According to DFT-r2SCAN, SrRh6B4 [P6/mmm] has a stiffness coefficient c11 of 294 GPa, a stiffness coefficient c12 of 129 GPa, a stiffness coefficient c13 of 122 GPa, a stiffness coefficient c33 of 430 GPa and a stiffness coefficient c44 of 88.8 GPa.

According to r2SCAN+U, SrSnVO5 [C2/c] (remark: elastically unstable) has a stiffness coefficient c11 of 160 GPa, a stiffness coefficient c12 of 75.1 GPa, a stiffness coefficient c13 of 53.7 GPa, a stiffness coefficient c22 of 273 GPa, a stiffness coefficient c23 of 84.5 GPa and a stiffness coefficient c33 of 195 GPa.

At the r2SCAN+rVV10 level, AgZn2Te3 [Cc] shows a stiffness coefficient c44 of 5.1 GPa, a stiffness coefficient c55 of 10.5 GPa, a stiffness coefficient c66 of 14.4 GPa, a stiffness coefficient c15 of 5.2 GPa, a stiffness coefficient c25 of -4.8 GPa and a stiffness coefficient c35 of 0.6 GPa.

At the DFT-r2SCAN level, Zr2Zn3Al [Pmm2] shows a stiffness coefficient c11 of 178 GPa, a stiffness coefficient c12 of 74.6 GPa, a stiffness coefficient c13 of 74.0 GPa, a stiffness coefficient c22 of 230 GPa, a stiffness coefficient c23 of 54.9 GPa and a stiffness coefficient c33 of 233 GPa.